[r2SCAN + harmonic transition-state theory] Ga dangling bond (back-bonds to two As and one O) near Al2O3 on In0.5Ga0.5As(001) with a cation-terminated surface, 0.5 Å into the In0.5Ga0.5As from interface 2, the lower cation-terminated (001) face of In0.5Ga0.5As against Al2O3, total charge 0, reaction: Ga-H + H2O → Ga-OH + H2 (remark: one path at one site in one model; an end point may not be fully relaxed; more than one step, with one saddle converged; only H's modes are counted, with one too many at the saddle; no tunnelling; not checked against measurements): forward H/D kinetic isotope effect at 125 °C = 1.3, forward H/D kinetic isotope effect at 400 °C = 1.0
[r2SCAN + harmonic transition-state theory] O vacancy near the amorphous Al2O3/amorphous In3GaZn2O8 interface, 2.4 Å into the amorphous In3GaZn2O8 from interface 2, total charge +1, reaction: H in the O vacancy → the vacancy + H on a nearby anion (remark: one path at one site in one model; may include a change elsewhere in the stack; an end point may not be fully relaxed; only H's modes are counted; no tunnelling; not checked against measurements): forward H/D kinetic isotope effect at 125 °C = 2.0, forward H/D kinetic isotope effect at 400 °C = 1.6, KIE (kH/kD) of the reverse reaction at 125 °C = 5.6, KIE (kH/kD) of the reverse reaction at 400 °C = 2.8
[r2SCAN + harmonic transition-state theory] a Si dangling bond (backed by two O and one Si) near the interface of SiO2 on Si(001) (model 2), 0.9 Å into the amorphous SiO2 from interface 1, total charge 0, reaction: Si-H + HCl → Si-Cl + H2 (remark: one path at one site in one model; only H's modes are counted; no tunnelling; not checked against measurements): forward H/D kinetic isotope effect at 125 °C = 2.5, forward H/D kinetic isotope effect at 400 °C = 1.9, KIE (kH/kD) of the reverse reaction at 125 °C = 2.6, KIE (kH/kD) of the reverse reaction at 400 °C = 2.2
[r2SCAN + harmonic transition-state theory] Si DB backed by three N atoms near the interface of Si3N4 with the polar faces of Al0.25Ga0.75N, 5.1 Å into the amorphous Si3N4 from interface 2, the N face, (000-1), of Al0.25Ga0.75N against Si3N4, total charge 0, reaction: Si• + H2 → Si-H + H (remark: one path at one site in one model; only H's modes are counted; no tunnelling; not checked against measurements): forward H/D kinetic isotope effect at 125 °C = 4.5, forward H/D kinetic isotope effect at 400 °C = 2.8, KIE (kH/kD) of the reverse reaction at 125 °C = 1.9, KIE (kH/kD) of the reverse reaction at 400 °C = 1.6
[r2SCAN + harmonic transition-state theory] an O vacancy near the interface of Al2O3 on GaN(0001), 1.1 Å into the amorphous Al2O3 from interface 1, the Ga face, (0001), of GaN against Al2O3, total charge +1, reaction: H in the O vacancy → the vacancy + H on a nearby anion (remark: one path at one site in one model; only H's modes are counted; no tunnelling; not checked against measurements): forward H/D kinetic isotope effect at 125 °C = 1.7, forward H/D kinetic isotope effect at 400 °C = 1.5, KIE (kH/kD) of the reverse reaction at 125 °C = 5.4, KIE (kH/kD) of the reverse reaction at 400 °C = 2.8
[r2SCAN + harmonic transition-state theory] Ga DB backed by three N atoms near the interface of SiO2 with the polar faces of GaN, 0.7 Å into the GaN from interface 1, the Ga face, (0001), of GaN against SiO2, total charge 0, reaction: Ga-H + H2O → Ga-OH + H2 (remark: one path at one site in one model; an end point may not be fully relaxed; more than one step, with one saddle converged; only H's modes are counted, with one too many at the saddle; no tunnelling; not checked against measurements): forward H/D kinetic isotope effect at 125 °C = 1.1, forward H/D kinetic isotope effect at 400 °C = 1.0
[r2SCAN + harmonic transition-state theory] an O vacancy near the interface of amorphous SiO2 on amorphous InGaZnO4, 0.8 Å into the amorphous InGaZnO4 from interface 1, total charge 0, reaction: among the atoms of the O vacancy + H2, a step that breaks Ga-H, In-O, In-O, In-Si and O-H and forms Ga-H, In-O, In-O and Si-H (remark: one path at one site in one model; a more direct path may be much lower; only H's modes are counted, with one too many at the saddle; no tunnelling; not checked against measurements): forward H/D kinetic isotope effect at 125 °C = 2.0, forward H/D kinetic isotope effect at 400 °C = 1.4, KIE (kH/kD) of the reverse reaction at 125 °C = 1.1, KIE (kH/kD) of the reverse reaction at 400 °C = 1.0
[r2SCAN + harmonic transition-state theory] O vacancy near the amorphous Al2O3/amorphous InGaZn4O7 interface, 2.2 Å into the amorphous InGaZn4O7 from interface 1, total charge +1, reaction: H in the O vacancy → the vacancy + H on a nearby anion (remark: one path at one site in one model; only H's modes are counted; no tunnelling; not checked against measurements): forward H/D kinetic isotope effect at 125 °C = 1.7, forward H/D kinetic isotope effect at 400 °C = 1.5, KIE (kH/kD) of the reverse reaction at 125 °C = 5.6, KIE (kH/kD) of the reverse reaction at 400 °C = 2.8